Calculated properties

| formula | case | theory | zero-point energy correction to the adsorption energy before reaction [eV] | vibrational zero-point energy of the separated products relative to the separated reactants [eV] |
|---|---|---|---|---|
| α-cristobalite SiO2(101) at a hydroxyl coverage of 4.9 nm⁻² (one OH per silanol Si) | reaction O-SiH2(NHtBu)* + MeOH → O-SiH2(OMe)* + tBuNH2 (co-reactant's ligand exchange; following O-H* + SiH2(NHtBu)2 → O-SiH2(NHtBu)* + tBuNH2; the grafted Si is bonded to one O of the surface), 1.63 nm² surface cell | r2SCAN+rVV10 | 0.07 | 0.06 |